First-principles data

Within r2SCAN+U shifted to the HSE06 gap, Sr2Fe2O5 (Ima2) is found to have a refractive index n<sub>a</sub> at 589 nm of 2.15, a refractive index n<sub>b</sub> at 589 nm of 2.10 and a c-axis refractive index at 589 nm of 2.10. Cs<sub>2</sub>As<sub>2</sub>O<sub>5</sub> (P1) was studied in r2SCAN shifted to the HSE06 gap, where its refractive index (589 nm, 24° from c) equals 1.73, its refractive index at 589 nm in a direction 59° from the b axis equals 1.74 and its refractive index at 589 nm for light polarized at 11° to a equals 1.82. Within r2SCAN+rVV10 shifted to the HSE06 gap, TcTl<sub>2</sub>Br<sub>5</sub>Cl (I4mm) is found to have a n(E ⊥ c) at 589 nm of 2.50 and a c-axis refractive index at 589 nm of 2.48. C<sub>30</sub>H<sub>22</sub>N<sub>2</sub>S<sub>6</sub> (P-1) was studied in r2SCAN+rVV10 shifted to the HSE06 gap, where its refractive index at 589 nm in a direction 38° from the b axis equals 1.59, its refractive index at 589 nm for light polarized at 54° to a equals 2.44 and its refractive index (589 nm, 50° from c) equals 2.60. BiAsF<sub>8</sub> (P2<sub>1</sub>/m) was studied in r2SCAN shifted to the HSE06 gap + SOC, where its refractive index (589 nm, 21° from c) equals 1.60, its refractive index at 589 nm for light polarized at 40° to a equals 1.61 and its refractive index n<sub>b</sub> at 589 nm equals 1.64. Y<sub>2</sub>FrF<sub>7</sub> (Cmmm) was studied in r2SCAN shifted to the HSE06 gap + SOC, where its refractive index n<sub>a</sub> at 589 nm equals 1.51, its refractive index n<sub>b</sub> at 589 nm equals 1.51 and its c-axis refractive index at 589 nm equals 1.50. Tl2MgSn2S6 (C2/m) was studied in r2SCAN+rVV10 shifted to the HSE06 gap, where its refractive index n<sub>b</sub> at 589 nm equals 2.84, its refractive index at 589 nm for light polarized at 4° to a equals 2.92 and its refractive index at 589 nm for light polarized nearly perpendicular to the ab plane equals 3.40. Within r2SCAN+U+rVV10 shifted to the HSE06 gap, CrHgKCl<sub>6</sub> (P-31c) is found to have a n(E ⊥ c) at 589 nm of 1.90 and a c-axis refractive index at 589 nm of 1.83.